Formula; Case; Theory; Remark; Work function of the surface without the monolayer [eV]
clean copper (111) surface; ordered monolayer of the thiol C11H25NS (R-SH → RS* + ½ H2, R = 11-aminoundecyl), surface density 4.55 molecules per nm², 1 in each cell; rev-vdW-DF2; not checked against measurements; 5.06